Calculated properties

With ωB97M-V/SMD//B3LYP-D4, we obtain for the aqueous cleavage of the Al-O bond of Al(OH)2(H2O)-OSi(OH)3 (a cluster model of a silicate of Al) by acid hydrolysis with H3O⁺ (3 further explicit waters, etchant at 1 mol/L, hydrolysis) (remark: this method missed its lab check; the metal has fewer neighbors than in many solids, so may react far more easily than its film; the metal may hold too few waters; ωB97M-V's barriers on metals are below measured ones; forms with a further bridge, which can be much lower, were left out) an in vacuo electronic energy contribution to the free energy of activation at 25 °C of 94.8 kJ mol⁻¹, an implicit solvation contribution to the free energy barrier at 25 °C of -33.9 kJ mol⁻¹, a zero-point energy contribution to the Gibbs free energy of activation at 25 °C of -9.1 kJ mol⁻¹, a finite-temperature enthalpy correction to the Gibbs free energy barrier (without ZPVE) at 25 °C of -1.1 kJ mol⁻¹ and an entropic contribution (−TΔS‡) to the Gibbs free energy of activation at 25 °C of -2.8 kJ mol⁻¹.